{"formula": "hydrogenated amorphous silicon carbon nitride (SiCN:H) with 39 at.% H (model composition Si36N22C28H54)", "case": "reaction Si-H + H2S → Si-SH + H2 of one molecule with one Si-H bond, single site chosen for low TS energy, bond length: 1.49 Å, attacked Si coordination: 1 H + 2 N + 1 C, leaving H coordination: 1 Si", "xc": "transition-state theory on r²SCAN+rVV10", "remark": "not checked against measurements; the glass is a bond-switching model; other bonds change too; may be several orders of magnitude too high; no tunnelling or back reaction", "log10 of the rate constant in s⁻¹ (once the molecule is beside the bond, 25 °C)": -18.9, "log10 of the rate per bond in s⁻¹ (in equilibrium with the gas at 1 bar, 25 °C)": -19.0}